Cd<sub>3</sub>S<sub>2</sub>Se (P3m1), Cl incorporated on the S sublattice (site 2 of 2), 1 in 8 by MACE-MPA-0 (machine-learned potential) => substitutional energy -0.17 eV
ordered Ge<sub>1.5</sub>Si<sub>1.5</sub>N<sub>4</sub> (P-6), Sb incorporated on the Ge sublattice, 1 in 6 by SevenNet-0 (machine-learned potential) => substitutional energy 2.52 eV